First-principles data

r2SCAN gives an In atom (neighbours O at 2.06, 2.14, 2.21 and 2.63 Å; H at 1.69 Å; nearest metal In at 3.17 Å; 1.69 Å from the defect) at an O vacancy holding two H (charge 0; as two H on metals; the missing O was bonded to 1 In, 1 Ga and 1 Zn; nearest metals Zn at 2.6 Å, In at 2.6 Å, Ga at 2.7 Å, Zn at 2.9 Å and Zn at 3.2 Å) in a-InGaZnO₄ at a low density of 5.53 g/cm³ (remark: not checked against measurements; a learned potential made the glass; with the core hole its sign may differ) an initial-state In 1s core-level binding energy shift relative to the In average in the defect-free film of 0.28 eV and a defect-induced initial-state shift in the In 1s binding energy of the same atom of 0.22 eV.
RPBE on rescaled rev-vdW-DF2 geometries predicts that atomic silicon incorporated interstitially just below the Al-terminated (110) facet of Al₃Ta (Si areal density 1.4 nm⁻², energetically preferred site between 2.15 and 5 Å deep) (remark: the same calculation in rev-vdW-DF2 missed its lab check on pure metals; metastable, as a structure with a displaced host atom lies over 1 eV lower; reference state: metastable, as a structure with a displaced host atom lies lower) has an energy with respect to surface-adsorbed Si of 2.64 eV.